Formula & Symmetry & System & Functional & Remark & Electron band mass [m₀] \\
\hline
CaF2 & Fm-3m, No. 225 & - & revPBE & - & 0.56 \\
LiNbS3 & R-3, No. 148 & +0.75% uniaxial strain along [1-100] & DFT-PBEsol & doubtful & 0.86 \\
Cu8O2SeS & F-43m, No. 216 & -1% biaxial strain in the (001) plane & rev-vdW-DF2 & - & 0.25 \\
ordered In0.25Al0.75P0.5As0.5 & R3m, No. 160 & -1.5% biaxial strain in the (0001) plane & DFT-PBE & - & 0.34 \\
Na3HF2 & C2/m, No. 12 & -0.8% uniaxial strain along [100] & rev-vdW-DF2 & - & 1.03 \\
GeSiN2O & Cm & -1.5% uniaxial strain along [100], other dimensions held & DFT-PBE & - & 0.45 \\
ordered SnS0.5Se0.5 & Pmn21, No. 31 & -1% uniaxial strain along [001] & rev-vdW-DF2 & doubtful & 0.23 \\
Ba2TiSnO6 & Pmm2 & at 3 GPa & revPBE & - & 0.35 \\